Simulation summary

hcp Mg (P6₃/mmc) ((112̄0) plane strained biaxially by -1.6%) was studied in GGA-PBEsol, where its min. optical phonon freq. at Γ (imag. as negative) equals 130.4 cm-1.